First-principles data

Formula & Symmetry & Case & Theory & Remark & Result \\
\hline
rhombohedral ordered PbZr₀.₅Ti₀.₅O₃ & R3m, no. 160 & bismuth on the lead site (Bi_{Pb}), Wyckoff 3a site with 9 O neighbours, mean distance 2.77 Å, chemical potentials set to the elemental phases & rev-vdW-DF2 with HSE06 band edges & a lower state may be missing; not checked against measurements & midgap formation energy 0.36 eV; energetically most favorable charge state, Fermi level halfway between VBM and CBM 1 e \\
cubic ordered In₀.₇₅Al₀.₂₅As & P-43m, no. 215 & hydrogen on the arsenic site (H_{As}), ordered alloy, elemental reference states for all atomic chemical potentials & r2SCAN+rVV10 with HSE06 band edges & not checked against measurements & midgap formation energy 2.58 eV; energetically most favorable charge state, Fermi level halfway between VBM and CBM 0.00 e \\
alpha-quartz GeO2 & P3121 & interstitial Mo, with the pure elements as reservoirs & DFT-HSE06 & a lower state may be missing; a hybrid suits this metal reservoir poorly; not checked against measurements & midgap formation energy 2.50 eV; energetically most favorable charge state, Fermi level halfway between VBM and CBM 3 e; E_form at the VBM (q = +5) -9.47 eV; E_form at the VBM (q = +4) -8.20 eV; E_form at the VBM (q = +3) -6.28 eV; E_form at the VBM (q = +1) 0.05 eV \\
diamond cubic Si & Fd-3m & interstitial Ar, with the pure elements as reservoirs & DFT-HSE06 & a lower state may be missing; not checked against measurements & midgap formation energy 6.49 eV; energetically most favorable charge state, Fermi level halfway between VBM and CBM 0.00 e; E_form at the VBM (q = 0) 6.49 eV \\
tetragonal BaTiO3 & P4mm & Hf on Ti's site, with the pure elements as reservoirs & DFT-HSE06 & the perfect host is probably unstable at 0 K; a hybrid suits this metal reservoir poorly; not checked against measurements & midgap formation energy -1.01 eV; energetically most favorable charge state, Fermi level halfway between VBM and CBM 0.00 e; E_form at the VBM (q = 0) -1.01 eV \\
monoclinic HfO₂ & - & gold interstitial defect (Auᵢ), using elemental reference phases for the atomic chemical potentials & r2SCAN with HSE06 band edges & a lower state may be missing; not checked against measurements & midgap formation energy 5.85 eV; energetically most favorable charge state, Fermi level halfway between VBM and CBM 1 e \\
2H-AlN & - & carbon on the aluminum site (C_{Al}), using elemental reference phases for the atomic chemical potentials & r2SCAN with HSE06 band edges & not checked against measurements & midgap formation energy 7.07 eV; energetically most favorable charge state, Fermi level halfway between VBM and CBM 1 e \\
2H-WSe₂ & - & germanium on the selenium site (Ge_{Se}), using elemental reference phases for the atomic chemical potentials & r2SCAN+rVV10 with HSE06 band edges & not checked against measurements & midgap formation energy 2.88 eV; energetically most favorable charge state, Fermi level halfway between VBM and CBM -1 e \\
tungstenite (WS₂) & P6₃/mmc, no. 194 & arsenic on the tungsten site (As_{W}), using elemental reference phases for the atomic chemical potentials & rev-vdW-DF2 with HSE06 band edges & not checked against measurements & midgap formation energy 4.82 eV; energetically most favorable charge state, Fermi level halfway between VBM and CBM -1 e \\
3C-SiC & F-43m, no. 216 & oxygen interstitial defect (Oᵢ), using elemental reference phases for the atomic chemical potentials & rev-vdW-DF2 with HSE06 band edges & a lower state may be missing; not checked against measurements & midgap formation energy 1.17 eV; energetically most favorable charge state, Fermi level halfway between VBM and CBM 0.00 e \\
sinoite (Si₂ON₂) & - & tungsten on the silicon site (W_{Si}), using elemental reference phases for the atomic chemical potentials & r2SCAN with HSE06 band edges & not checked against measurements & midgap formation energy 5.28 eV; energetically most favorable charge state, Fermi level halfway between VBM and CBM 0.00 e \\
cubic BAs & F-43m & interstitial Ni, with the pure elements as reservoirs & r2SCAN with HSE06 band edges & a lower state may be missing; not checked against measurements & midgap formation energy 2.67 eV; energetically most favorable charge state, Fermi level halfway between VBM and CBM 0.00 e \\